We ran r²SCAN on monoclinic Ni3NbMg2Sb3 (Cc, no. 9) and found that its first-neighbor distance r(Nb–Ni) is 2.48 Å, its first-neighbor distance r(Ni–Sb) is 2.57 Å and its first-neighbor distance r(Mg–Ni) is 2.62 Å. When monoclinic WBaTeO5F2 (P21/c, no. 14) is calculated with r²SCAN, the calculated E_gap is 3.68 eV. We ran r²SCAN on orthorhombic GaNi2Mg2 (Immm, no. 71) and found that its R at λ = 450 nm is 50 %, its R at λ = 550 nm is 57 %, its R at λ = 633 nm is 56 % and its R at λ = 650 nm is 56 %. When monoclinic Y2LaSrSe4 (P2/m, no. 10) is calculated with r2SCAN+rVV10, the Sr 4d PDOS at EF (states/eV/Sr atom) is 0.31, the La 5d PDOS at EF (states/eV/La atom) is 0.85, the La 4f PDOS at EF (states/eV/La atom) is 0.23, the Y 4d PDOS at EF (states/eV/Y atom) is 0.84 and the Se 4p PDOS at EF (states/eV/Se atom) is 0.064. We ran r2SCAN+U on cubic CoCu2O4 (Fd-3m, no. 227) and found that its first-neighbor distance r(Co–O) is 1.93 Å and its first-neighbor distance r(Cu–O) is 1.98 Å. We ran r2SCAN+rVV10 on Rb2AcPuTe4 (P2/m) and found that its E_f is -1.60 eV/atom. We ran r2SCAN with spin–orbit coupling on Cs2TlLuF6 (Fm-3m) and found that its spin-orbit-induced spin splitting in the valence band is 0.00 meV, its valence-band spin-splitting coefficient α is 0.00 eV Å, its spin-orbit-induced spin splitting in the conduction band is 0.00 meV and its spin-splitting strength α in the conduction band is 0.00 eV Å. We ran r2SCAN+rVV10 on the 121Sb Mössbauer spectrum of Sr4SbP2 (I-42d) and found that its δ(Sb) relative to InSb is 0.98 mm/s, its signed quadrupole coupling constant (QCC) of Sb is -2.32 mm/s, its principal component of the electric field gradient at the antimony site is 5.29 ×10²¹ V/m² and its (Vxx − Vyy)/Vzz at the Sb site is 0.00. When tetragonal SnLa4S3 (I4/mmm, no. 139) is calculated with r2SCAN+rVV10, the density of states at the Fermi energy including spin-orbit interaction is 0.39 per eV per atom. We ran r2SCAN+rVV10 on monoclinic RhMnCs2S4 (C2/c, no. 15) and found that its 5p orbital population per Cs atom (occupied states) is 6.0, its occupied Cs 5p band center relative to the valence band maximum is -8.59 eV, its 3d orbital population per Mn atom (occupied states) is 5.5, its occupied Mn 3d band center relative to the valence band maximum is -2.83 eV, its 4d orbital population per Rh atom (occupied states) is 7.8 and its occupied Rh 4d band center relative to the valence band maximum is -3.39 eV. We ran r2SCAN+rVV10 on monoclinic RhTlO2 (P21/m, no. 11) and found that its E_f is -0.83 eV/atom. We ran r²SCAN on tetragonal ZnNi3Sc4 (P4/mmm, no. 123) and found that its average Bader volume per Sc atom is 11.2 Å³, its average Bader volume per Ni atom is 21.4 Å³ and its average Bader volume per Zn atom is 21.2 Å³.